Ca5B3O9F (Cm) (-1.5% uniaxial strain along [010]) was studied in PBEsol, where its static dielectric constant κ equals 11.

monoclinic KNa2POS3 (Cm) was studied in r2SCAN, where its static dielectric constant κ equals 7.

monoclinic MgCu2SiS2Te2 (C2) was studied in r2SCAN, where its static dielectric constant κ equals 10.

Within PBEsol, monoclinic ordered Al0.5Ga0.5SbO4 (P2) (under biaxial strain of -1% in the (001) plane) is found to have a static dielectric constant κ of 12.

Rb4I3BrF4 (Amm2) (+0.5% uniaxial strain along [001]) was studied in r2SCAN, where its static dielectric constant κ equals 9.

Within r2SCAN+D3(BJ), tetragonal SrLa2Se2F4 (I4/mmm) is found to have a static dielectric constant κ of 14.

cubic ordered Al0.75In0.25As (P-43m) (at a pressure of 6 GPa) was studied in PBEsol, where its static dielectric constant κ equals 12.

monoclinic K3AgBr3I (Cm) was studied in PBEsol, where its static dielectric constant κ equals 7.

Within PBEsol, monoclinic ordered Ba0.5Sr0.25Ca0.25Se (P2/m) is found to have a static dielectric constant κ of 13.

wurtzite ZnTe (P6_3mc) ((10-10) biaxial strain, ε∥ = +2.4%, ε⊥ = 0) was studied in PBEsol (remark: doubtful), where its static dielectric constant κ equals 12. In experiments on unstrained ZnTe (cubic, F-43m), the static permittivity is 10.4 (300 K).

Within GAM, cubic Cs2NaGaF6 (Fm-3m) is found to have a static dielectric constant κ of 8.

Within r2SCAN, monoclinic Ag3NbS2TeSe (Cm) (under biaxial strain of +2% in the (001) plane) is found to have a static dielectric constant κ of 6.